Calculated properties

compound  space group  method  formation energy [eV/atom]
CaNbO3  Pnma  r²SCAN+rVV10  -3.12
orthorhombic MnB4  Immm  DFT (r2SCAN)  -0.22
VF2  Pmmn  r²SCAN+U+rVV10  -2.82
tetragonal Ta2Se  P4/nmm  DFT (r2SCAN)  -0.53